{"compound": "C6* chain formation from the C6* ring on silicon-terminated CoSi2(111)", "system": "chain-C6: a chain of bare carbon atoms, ring-C6: a ring of bare carbon atoms", "method": "optB88-vdW//rev-vdW-DF2", "remark": "the same calculation in rev-vdW-DF2 missed its lab check", "activation barrier from the adsorbed reactant [eV]": 0.55}
{"compound": "gas-phase reaction WO2(OiPr)2 → WO2(OH)(OiPr) + propene", "method": "ωB97M-V//PBE0-D3(BJ)", "remark": "not checked against measurements", "activation enthalpy at 298 K (one step) [kJ/mol]": 209.2, "Gibbs energy of activation at 298 K and 1 bar (one step) [kJ/mol]": 205, "Gibbs energy of activation at 500 K and 1 bar (one step) [kJ/mol]": 203, "Gibbs energy of activation at 700 K and 1 bar (one step) [kJ/mol]": 200}
{"compound": "W(110) with 3.5×10¹⁴ Cl/cm² on its terrace", "system": "etch step *WOCl2 + *Cl → WOCl3(g) (the W is an adatom, and takes Cl from the terrace), 1.13 nm² surface cell", "method": "r2SCAN+rVV10", "remark": "not checked against measurements; a higher saddle may lie on the way", "activation barrier [eV]": 0.66}
{"compound": "freestanding (100)-oriented HfO2 thin film 6 cation layers thick, cut from the ferroelectric orthorhombic Pca2_1 phase", "system": "c as the polar axis, adsorbate-free 1×2 supercell of area 51 Å² containing 2 La_Hf and 1 V_O, dopants in the second cation layer from the surface", "method": "r2SCAN+rVV10", "remark": "not checked against measurements; includes a move of the O vacancy to the surface", "solution energy (taking up hexagonal La2O3 and giving off monoclinic HfO2) [eV per La]": 0.600, "change on doping in the vacuum-level step (face near the dopants minus far face) [eV]": -0.07}
{"compound": "silicon at the (001) twist boundary (Σ5) of fcc rhodium", "system": "sitting substitutionally on Rh positions, solute excess counted as 1.38 solute atoms per nm²", "method": "r²SCAN", "shortest Si-Rh distance [Å]": 2.32, "Bader charge of the Si solute [e]": 0.94, "expansion normal to the boundary, relative to the clean one [Å]": -0.03}
{"compound": "Nb(NMe2)5 adsorbed on hydroxylated α-Al2O3(0001), with 15.3 bridging OH per nm²", "system": "non-dissociative adsorption, θ = 0.73 nm⁻²", "method": "ωB97M-V//r2SCAN+rVV10", "remark": "not checked against measurements", "adsorption energy (negative if bound) [eV]": -0.98}
{"compound": "disordered RuO2 layer on Ru(0001), with 3.8 OH per nm² (a model of ruthenium's native oxide) versus amorphous SiO2 with 4.1 OH per nm²", "system": "initial uptake of tricarbonyl(trimethylenemethane)ruthenium after the inhibitor (dimethylamino)trimethylsilane (100 Pa; a full layer wherever it stays), precursor at 10 Pa", "method": "transition-state theory on r2SCAN+rVV10 (no better than guessing on published processes)", "remark": "this method missed its lab check on sticking probabilities; first steps on ideal surfaces, not a film's selectivity; one patch of a glass that a learned potential made; the limits are for a further step that takes 1 s or no time; the reference surface relaxed to a lower form; the slab has a lower form; this approach missed its lab check on selectivity; uptake on SiO2 is rough; uptake on oxidised Ru is rough", "lower limit of log10 of the uptake rate on oxidised Ru over that on SiO2 (150 °C)": 9.6, "lower limit of log10 of the uptake rate on oxidised Ru over that on SiO2 (250 °C)": 7.8, "upper limit of log10 of the uptake rate on oxidised Ru over that on SiO2 (150 °C)": 13.2, "upper limit of log10 of the uptake rate on oxidised Ru over that on SiO2 (250 °C)": 12.7}
{"compound": "freestanding (111)-oriented ZrO2 thin film 5 cation layers thick, cut from the ferroelectric orthorhombic Pca2_1 phase", "system": "c-axis polarization, 1 HF added to each side of the slab, in-plane cell area 46 Å²", "method": "r2SCAN+rVV10", "remark": "the same calculation in HSE06 missed its lab check; it may have no barrier to the lower form; sensitive to the arrangement of H; only metastable; the k-mesh can miss a band edge", "ionisation energy (from the bulk band edge, polarization's positive face) [eV]": 7.08, "ionisation energy (from the bulk band edge, polarization's negative face) [eV]": 8.56}
{"compound": "amorphous In-Ga-Zn oxide (In:Ga:Zn = 5:1:6)", "system": "In atom (neighbours O at 2.07, 2.15, 2.17, 2.20, 2.28 and 2.30 Å; nearest metal Zn at 2.90 Å; 3.91 Å from the defect) at interstitial H (charge 0; as H on metal; nearest metals Zn at 1.6 Å, Zn at 1.8 Å, Zn at 2.4 Å, Zn at 3.2 Å and Zn at 3.3 Å)", "method": "HSE06 on r2SCAN geometries", "remark": "a learned potential made the glass; the structure isn't a minimum in HSE06; this form is never the stable one in HSE06", "net s spin on the atom (in its PAW sphere) [electrons]": -0.002, "net p spin on the atom (in its PAW sphere) [electrons]": -0.001, "net d spin on the atom (in its PAW sphere) [electrons]": 0.001}
{"compound": "AlN (aluminum nitride)", "space_group": "P6_3mc, no. 186", "system": "interstitial sodium at an IDB*-type inversion domain boundary on the (10-10) plane, charge state +1", "method": "PBEsol on r2SCAN geometries", "remark": "not checked against measurements", "segregation energy (on the lowest site in the fault, negative if bound) [eV]": -1.221}
{"compound": "Ru(EtCp)2 adsorbed on Ru(0001) precovered with 0.6 (EtCp) per nm²", "system": "surface cell area 1.59 nm²", "method": "optB88-vdW//rev-vdW-DF2", "remark": "the same calculation in rev-vdW-DF2 missed its lab check on clean surfaces", "adsorption energy (negative if bound) [eV]": -1.36, "change in adsorption energy from the clean surface (positive if weaker) [eV]": 0.10}
{"compound": "vacuum-separated HfO2 (011) slab containing 8 cation layers and constructed from the monoclinic structure (space group P21/c)", "system": "zero adsorbate coverage", "method": "r2SCAN+rVV10", "remark": "not checked against measurements", "surface stress along the cell's 5.09 Å edge (positive if tensile) [N/m]": -1.69, "surface stress perpendicular to the cell's 5.09 Å edge (positive if tensile) [N/m]": 2.08, "magnitude of the shear surface stress along the cell's 5.09 Å edge [N/m]": 0.31}